Computed values

Cd₂Cs₂SnTe₄ [C2/m] by PBEsol -> lowest Γ-point phonon frequency excluding acoustic modes (imaginary reported as negative) 35.34 cm^-1
CoRh(001) [C2/m], 4.3 Å film by MACE-MPA-0 (machine-learned potential) -> surface energy per unit area 2.20 J m-2
CoNiAgAl3 [I4/mmm] by PBEsol+SOC -> density of electronic states g(E) within roughly 0.4 eV on either side of the Fermi level 0.508 states/eV per atom
BaCuScSe₃(010) [P2₁/m], 6.0 Å film by r²SCAN -> ionization energy 4.45 eV
Al₃HfNi₄ [P4/mmm] by AM05 -> density of electronic states g(E) within roughly 0.4 eV on either side of the Fermi level 0.529 states/eV per atom
Ag3PS4 [Pmn21], Zr substituting for Ag (site 1 of 2), 1 in 12 by SCAN+rVV10 -> total spin magnetic moment of the cell 1 μ_B, largest atomic spin magnetic moment 0.369 μ_B
Ga₂Nb₃Ti, (010) surface slab, about 13 Å thick (on the ordered crystal's own axes), with In for the outermost Ga by PBEsol -> density of electronic states g(E) within roughly 0.2 eV on either side of the Fermi level 0.956 states/eV per atom
Cl₆SrTh(10-10) [R-3], 7.8 Å film by PET-OMat-S+D3(BJ) (machine-learned potential) -> surface energy per unit area 0.19 J m-2
NbW₈, (100) surface slab, about 10 Å thick, with Ta for the outermost W by vdW-DF-C09 -> workfunction 3.60 eV
Al₄GaIn₃P₈ [P3m1], Si incorporated on the Ga sublattice (SiGa), 1 in 4 by r²SCAN -> lattice constant a 3.977 Å, c lattice constant 26.11 Å, ⟨d⟩ from the doped site to its 4 NNs 2.322 Å, per-atom volume change ΔV/V0 -0.156 %
NbNiSn [P6₃/mmc], In incorporated on the Sn sublattice (InSn), 1 in 12 by r²SCAN+SOC -> density of electronic states g(E) within roughly 0.4 eV on either side of the Fermi level 0.773 states/eV per atom
Al₂Nb₂Ti₃(0001) [R-3m], 6.7 Å film by GAM -> workfunction 3.09 eV
Al₄Ga₃InP₈ [P1], Zn incorporated on the Ga sublattice (ZnGa) (site 2 of 3), 1 in 6 by HSE06 -> calculated maximum gap around the Fermi energy 2.010 eV, calculated E_gap (HOMO-LUMO) 0.000 eV
TaCo [Cmcm], (010) surface, 12.4 Å film by r²SCAN -> workfunction 3.89 eV
AlLa₂Si(010) [Pmc2₁], 18.2 Å film by r²SCAN+rVV10+SOC -> surface energy per unit area 1.29 J m-2
Cu6SbAsSe8 [Amm2] by r²SCAN -> average nearest-neighbor distance around Sb (CN = 4) 2.637 Å